First-principles data

Compound & Symmetry & System & Functional & Result \\
\hline
(010) K(NH$_3$)$_2$NH$_2$ surface & C222$_1$, orthorhombic & terminated by 2 H over 2 N, from the bulk band edges & r2SCAN+rVV10 & valence band maximum below the vacuum level 3.4 eV \\
(001) Ca$_2$Sb surface & I4/mmm, tetragonal & terminated by Ca over Sb & r2SCAN+rVV10 & E$_{vac}$ − E$_F$ 2.6 eV \\
Sr$_4$Ga$_2$O$_7$ & P2$_1$/c, monoclinic & neutral V$_\text{O}$, site 4e at 0.5 0.68 0.67, O-rich & r²SCAN & formation energy before relaxation 5.07 eV; variation of the total magnetic moment 0.0 Bohr magnetons \\
(10$\bar{1}$1) CaCu5-type YNi$_5$ surface & - & terminated by Ni over Ni and Ni and, on the other side, terminated by YNi$_2$ over Ni & r²SCAN & mean surface excess energy per unit area 2.18 J m⁻²; half the trace of the mean surface stress tensor (tensile positive) 1.9 N/m \\